Compound; Method; Work of separation [J/m²]; Shortest distance across [Å]; Contact potential [eV]
film of YGa2 (10-11) [P6/mmm] on ZrTe3 (001) [P21/m]; r²SCAN+rVV10; 1.00; 2.72; -0.72